| crystal | case | theory | remark | log10 of the ratio of the uptake rate on Mo(110) to that on Si3N4 at 150 °C |
|---|---|---|---|---|
| clean Mo(110) vs. a-Si3N4 bearing 4.3 NH2/nm² and 4.3 NH/nm² | initial uptake of bis(ethylbenzene)molybdenum after the inhibitor acetic acid (100 Pa; a full layer wherever it stays), precursor partial pressure 10 Pa | transition-state theory on rev-vdW-DF2//r²SCAN+rVV10 (no better than guessing on published processes) | this method missed its lab check on sticking probabilities; first steps on ideal surfaces, not a film's selectivity; one patch of a glass that a learned potential made; the slab has a lower form; this approach missed its lab check on selectivity; uptake on Si3N4 is rough | 3.0 |